DFT results

Compound  Space group  System  Theory  Remark  Highest Γ-point phonon frequency [cm⁻¹]
BaSrTe2  R-3m, no. 166  -  PBEsol+D3  without LO-TO splitting  140
CsOsF6  R-3m  +2.4% shear strain between [1-100] and [11-20]  MACE-MPA-0 (machine-learned potential)  without LO-TO splitting  637
Nb3WO8  Pm-3m  +0.8% uniaxial strain along [111]  PBEsol  without LO-TO splitting  552
Zr2Si2TeSe  P4mm, no. 99  (110) plane strained biaxially by -2%  PET-OMAD-S (machine-learned potential)  without LO-TO splitting  349